Simulation summary

Crystal  Symmetry  System  Method  Remark  Result
cubic boron nitride  -  pair made of a Si atom occupying a B lattice site and a N monovacancy (SiB–VN), global-minimum configuration found for each charge state  hybrid DFT (HSE06)  not checked against measurements  lowest principal value of the elastic dipole (positive if it expands the crystal) (charge 0) -13.1 eV; middle principal value of the elastic dipole (positive if it expands the crystal) (charge 0) 18.4 eV; highest principal value of the elastic dipole (positive if it expands the crystal) (charge 0) 18.4 eV
gas-phase abstraction from the zirconium complex Zr(N(CH3)2)4 by OH, yielding Zr(CH3NCH2)(N(CH3)2)3 and H2O  -  -  PW6B95-D3(BJ)//ωB97X-D3(BJ)  the same calculation in ωB97M-V missed its lab check on transition metals' reaction enthalpies  reaction enthalpy at 298 K -129.7 kJ/mol
V_Ge center in the near-interface region of SiO2-on-Si0.75Ge0.25(110) with Si0.75Ge0.25 strained in plane to Si  -  6.5 Å inside the Si0.75Ge0.25 at interface 2, a site bonded to 1 Ge and 3 Si, Fermi level at Si0.75Ge0.25 VBM, with Ge as reservoir  HISS  one site in one model; includes a wider rearrangement of the stack; not checked against measurements  formation energy (charge 0) 3.89 eV; formation energy (charge -1) 4.59 eV; formation energy (charge -2) 5.71 eV
surface step cod* → cyclo[CH2CH2CHCHCH2CHCHCH]* + H* on Pt(111)  -  cod: 1,5-cyclooctadiene  rev-vdW-DF2  this method missed its lab check  activation barrier from the adsorbed reactant 0.67 eV; energy of the transition state relative to the gas-phase reactant -1.54 eV
monoclinic HfO2  P21/c  F on O's site next to Nb on Hf's site, in its lowest form at each charge  DD-r2SCAN  the pair may not be bound; its two charges lie on unlike sites or axes; not checked against measurements  transition level above valence band (+2/+1) 3.76 eV; pressure coefficient of the transition level's height above the valence band (+2/+1) 16 meV/GPa; pressure coefficient of the transition level's depth below the conduction band (+2/+1) -8 meV/GPa
superlattice of alternating rutile TiO2 and SiO2 layers in the (101) orientation  -  P21/c, 3:1 cation planes per period, zero-stress geometry, ideal rutile frame, monodomain, fixed strain, 0 K  DFT (PBEsol)  the same calculation in r2SCAN+rVV10 missed its lab check; undoped rutile TiO2 comes out much too soft  mean static permittivity 124; static permittivity normal to the layers 98.6; static permittivity along a 117; static permittivity along b 149; static permittivity along c 107
wurtzite AlN  P63mc  B on Al's site next to interstitial N, charge 0, spin 1/2, about Cs symmetry, nucleus: N with 1 B at 1.64 Å and 3 Al at 1.91 to 1.95 Å, 2.59 Å from the atom with the most spin, mean of 2 alike  hybrid DFT (HSE06)  -  net p spin on the atom (in its PAW sphere) 0.017 electrons
Cl/α-cristobalite SiO2(101) at a coverage of 4.9 nm⁻²  -  etch step (*O)3SiCl + HF(g) + HF(g) → (*O)2SiClF + *OH + HF(g) (HF breaking the Si-O back bond, with a second HF as the proton's relay), in-plane cell area of 1.63 nm²  r2SCAN+rVV10  this method missed its lab check on barriers  activation barrier (from the adsorbed state) 0.98 eV; transition-state energy (relative to the separated reactants) 0.30 eV; reverse barrier (from an intermediate) 0.10 eV
wurtzite gallium mononitride  P63mc, #186  Os atom occupying a Ga lattice site (OsGa), charge +3, spin 1, about C3v symmetry, nucleus: Ga with 4 N at 1.92 to 2.08 Å, 3.29 Å from the atom with the most spin, mean of 3 alike  DD-PBE0 on HSE06 geometries  -  quadrupole coupling eQVzz/h of ⁶⁹Ga 42.5 MHz; net spin on the atom (in its Voronoi cell) 0.013 electrons
bare amorphous InGaZnO4  -  etch step (*Br)(*O)2ZnBr → the surface without it + ZnBr2(g) (ZnBr2 leaving; once the site has reacted with 2 HBr), at the Zn that starts bonded to O at 1.92, O at 2.03, Br at 2.33 and Br at 2.63 Å, whose 1.92 Å bond breaks, whose 2.03 Å bond breaks, 1.16 nm² cell  r2SCAN+rVV10  one patch of a glass that a learned potential made; other bonds change too  zero-point correction to the reaction energy (to the separated products) -0.02 eV
structural model 3 of SiO2 on (001)-oriented Si  -  O atom (bonded to 2 Si at 1.59 to 1.70 Å with an angle of 151°; 3.8 Å from the defect's centre; 0.2 Å into the Si from the interface) at a Si vacancy (charge +1; spin moment 1 μB; 3.4 Å into the Si from the interface) in a stack  PBEsol ΔSCF on HSE06 geometries  atoms' shifts narrowly missed their lab check; one small model of the interface; the mean of any spin-split line; atoms move off their sites; the defect has rebonded away from its first site; includes this model's interface dipole  core-level O 1s binding-energy shift (relative to the mean line inside the amorphous SiO2 without the defect) -0.30 eV
reaction CH3OH* → CH3* + OH* on Mo/Si-terminated tetragonal MoSi2(110)  -  -  harmonic transition-state theory on RPBE//rev-vdW-DF2  -  log10 of the forward rate constant in s⁻¹ (200 °C) -2.0; log10 of the forward rate constant in s⁻¹ (300 °C) 0.8; log10 of the forward rate constant in s⁻¹ (400 °C) 2.7; log10 of the backward rate constant in s⁻¹ (300 °C, per site at unit coverages) -3.5; log10 of the reaction probability per collision from the gas (300 °C) -13.5